DFT results

r2SCAN+rVV10 predicts that KTl₂TaSe₄ in I-42m, tetragonal has a formation energy of -0.9 eV/atom.